Computed values

HfZr2N3 (space group P-3m1) | r2SCAN | lattice parameter along the a axis 3.223 Å | lattice parameter c 7.927 Å
Sb2STe2, substitutional silicon impurity at the antimony site (5-fold site) in a sheet, substitution level 1/12 | PBE | lattice parameter along the a axis 4.131 Å | lattice constant b 15.09 Å | distance between the outermost atomic planes 7.173 Å | average bond length at the dopant site (5 nearest neighbors) 2.808 Å | ΔA_atom/A_atom -0.271 %
hafnium silicate (HfSiO4) (space group Cmmm, #65) | PBEsol | lattice parameter along the a axis 6.330 Å | lattice constant b 6.502 Å | lattice parameter c 2.945 Å | crystal density 7.414 g/cc | nearest-neighbor distance averaged over all atoms 1.848 Å | average distance d_avg from Hf to the 6 nearest atoms 2.049 Å; vs observed: HfSiO4 (hafnon, I41/amd): density = 6.97 g/cm³ (calculated from X-ray cell, synthetic)
MgCdSe2 (space group P3m1), Zn substituting for Cd, 1 in 9 | PBE | lattice parameter along the a axis 4.302 Å | lattice parameter c 6.981 Å | average bond length at the dopant site (4 nearest neighbors) 2.504 Å | per-atom volume change ΔV/V0 -1.311 %